{"compound": "U3CeRb4Te8", "space_group": "R-3m", "method": "HSE", "calculated bandgap energy [eV]": 0.9}
{"compound": "Ga2FeO4", "space_group": "I4_1/amd", "method": "r2SCAN+U", "calculated bandgap energy [eV]": 1.3}
{"compound": "NH4Mg(HSO4)(SO4)·2H2O", "space_group": "P-1", "method": "HSE", "calculated bandgap energy [eV]": 7.5}
{"compound": "NaSi17", "space_group": "Fd-3m", "method": "HSE", "calculated bandgap energy [eV]": 0.0}
{"compound": "Al2Ir2FeHf2Mg", "space_group": "P-4m2", "method": "r²SCAN", "calculated bandgap energy [eV]": 0.0}
{"compound": "Li2ReCl6", "space_group": "Pnnm", "method": "HSE", "calculated bandgap energy [eV]": 3.0}
{"compound": "bismuth magnesium titanate (Bi2MgTiO6)", "space_group": "R3", "method": "HSE", "calculated bandgap energy [eV]": 4.0}
{"compound": "Ca2TlCs2F7", "space_group": "I4/mmm", "method": "HSE", "calculated bandgap energy [eV]": 6.4}